Calculated properties

| compound | symmetry | system | method | remark | result |
|---|---|---|---|---|---|
| Ca2La2Ag2SeS5 | Cm | - | DFT (r2SCAN) | doubtful | mean electronic dielectric constant ε_∞ 6.269; directionally averaged long-wavelength refractive index 2.504 |
| V2HfBaO8 | P-3m1 | +2% biaxial strain in the (10-10) plane, other dimensions held | DFT (r2SCAN) | - | mean electronic dielectric constant ε_∞ 3.542; directionally averaged long-wavelength refractive index 1.882 |
| InZnCsCl6 | P312 | - | DFT-PBEsol | - | mean electronic dielectric constant ε_∞ 2.868; directionally averaged long-wavelength refractive index 1.694; birefringence (n_e − n_o) -0.120 |
| Tl2MgCaBrCl5 | P1 | - | DFT-PBEsol | doubtful: the cells may differ in a second way, such as a distortion that only some of them made, so their differences needn't come from the stated change | mean electronic dielectric constant ε_∞ 3.815 |
| B5P2AsBi2 | C2 | - | DFT (r2SCAN) | - | mean electronic dielectric constant ε_∞ 11.91; directionally averaged long-wavelength refractive index 3.451 |
| AuBa2O2Cl | R-3m | +2% biaxial strain in the (11-20) plane | N12 | - | mean electronic dielectric constant ε_∞ 3.455; directionally averaged long-wavelength refractive index 1.859 |
| HfRb2Cl2I4 | C2/m | - | DFT-PBEsol | - | mean electronic dielectric constant ε_∞ 4.016; directionally averaged long-wavelength refractive index 2.004 |
| TiLi2MgSe4 | I-4 | - | DFT-PBEsol | - | mean electronic dielectric constant ε_∞ 5.519; directionally averaged long-wavelength refractive index 2.349; birefringence (n_e − n_o) 0.044 |
| Nb2YK3O8 | P-3m1 | - | DFT (r2SCAN) | - | mean electronic dielectric constant ε_∞ 3.058; directionally averaged long-wavelength refractive index 1.749; birefringence (n_e − n_o) 0.033 |
| Cd2MgBeTe2Se2 | Cmm2 | - | DFT (r2SCAN) | - | mean electronic dielectric constant ε_∞ 6.290; directionally averaged long-wavelength refractive index 2.508 |
| ZnLiRbO2 | C2/m | - | DFT (r2SCAN) | - | mean electronic dielectric constant ε_∞ 3.310; directionally averaged long-wavelength refractive index 1.819 |
| K3BrCl2F6 | C2/m | - | DFT-PBEsol | - | mean electronic dielectric constant ε_∞ 2.126; directionally averaged long-wavelength refractive index 1.458 |
| InSeO3F | P21/m | - | DFT (r2SCAN) | - | mean electronic dielectric constant ε_∞ 3.088; directionally averaged long-wavelength refractive index 1.757 |
| GaInNa2Se4 | I-4 | - | r2SCAN+D3(BJ)-ATM | - | mean electronic dielectric constant ε_∞ 4.943; directionally averaged long-wavelength refractive index 2.223; birefringence (n_e − n_o) 0.010 |
| TlTeS | P1 | +0.75% biaxial strain in the (001) plane | DFT-PBEsol | doubtful | mean electronic dielectric constant ε_∞ 18.19; directionally averaged long-wavelength refractive index 4.265 |
| BeCdSSe | Pmn21 | - | DFT-PBEsol | - | mean electronic dielectric constant ε_∞ 6.326; directionally averaged long-wavelength refractive index 2.515 |